{"formula": "bare monoclinic ZrO2(-111)", "case": "ligand transfer O* + SiF4 → O-SiF3* + F*, which hands F to a top Zr atom (originally bonded to 6 O), 1.33 nm² cell", "xc": "ωB97M-V//r2SCAN+rVV10", "remark": "not checked against measurements; the ligand ends on another atom", "energy change of reaction from isolated reactants to product, best site found [eV]": -2.30}
{"formula": "reaction Rh(cyclo[CCHCHCHCH])* → Rh* + cyclo[CCHCHCHCH]* on Si-terminated MnP-type RhSi(011) (axes b < a < c) precovered with 15.2 Si per nm²", "case": "surface cell area 1.58 nm²", "xc": "r2SCAN+rVV10//rev-vdW-DF2", "remark": "this method puts whole depositions too far uphill; the surface itself rearranges; an adsorbed state may be short-lived", "ΔE_rxn (species adsorbed separately) [eV]": 0.59}
{"formula": "amorphous Nb₂O₅ network", "case": "reaction Nb-O + HCl → Nb-Cl + H-O of one molecule with one Nb-O bond, one site chosen for a low-lying TS, d(Nb–O) = 2.09 Å, ∠Nb–O–Nb = 127°, 5 O on the attacked Nb, 2 Nb on the leaving O", "xc": "rev-vdW-DF2 on r2SCAN+rVV10 geometries", "remark": "the same calculation in r2SCAN+rVV10 missed its lab check on reaction energies; a learned potential made the glass; other bonds change too; the search is unsure in glasses with a metal; the molecule falls apart with no barrier; the attacked bond doesn't fully break", "energy of reaction from the separated gas molecule and glass, negative when energetically favored [eV]": -1.06}
{"formula": "dissociation of adsorbed N₂O into adsorbed NO and N on the Rh(111) surface precovered with 1.9 MeCp ligands per nm²", "case": "surface cell area 1.57 nm²", "xc": "rev-vdW-DF2", "remark": "not checked against measurements", "ΔE_rxn (species adsorbed separately) [eV]": -1.77}
{"formula": "TiN(111)-Ti termination, bare", "case": "etch step HBr(g) → Br (on 3 Ti) + H (on 3 Ti) (HBr breaking its H-Br bond), 0.93 nm² surface cell", "xc": "RPBE//r2SCAN+rVV10", "remark": "not checked against measurements; its electronic state is in doubt; r2SCAN+rVV10's magnetism here may be an artefact", "reaction energy with the separated reactants as the zero of energy [eV]": -3.20}
{"formula": "α-cristobalite SiO2(101) with 4.9 single silanols per nm²", "case": "reaction O-W(NtBu)2(NMe2)* + NH3 → O-W(NtBu)(NH2)(NHtBu)(NMe2)* (addition across a double bond; following O-H* + W(NtBu)2(NMe2)2 → O-W(NtBu)2(NMe2)* + HNMe2; the grafted W is bonded to one O of the surface), 1.63 nm² cell", "xc": "rev-vdW-DF2//r2SCAN+rVV10", "remark": "not checked against measurements", "E_rxn of the product vs. separated reactants [eV]": 0.25, "ΔE from isolated reactants to the product in its lowest-energy configuration found [eV]": -0.24}
{"formula": "a-SiOCN containing 11 at.% H (Si₄₀O₄₀N₁₈C₁₀H₁₄ cell)", "case": "reaction Si-N + H2S → Si-SH + H-N of one molecule with one Si-N bond, lowest identified by screening such bonds", "xc": "r2SCAN+rVV10", "remark": "this method missed its lab check on reaction energies; the glass is a bond-switching model", "energy of reaction from the separated gas molecule and glass, negative when energetically favored [eV]": -0.75}
{"formula": "the reaction Al(CH3CH(CH2)CH3)(acac)* → Al(CH3CH(CH2)CH3)* + acac* on Al/Cu-terminated θ-CuAl2(101)", "case": "acac: acetylacetonate", "xc": "optB88-vdW//rev-vdW-DF2", "remark": "this method puts whole depositions too far uphill", "ΔE_rxn (species adsorbed separately) [eV]": 0.93}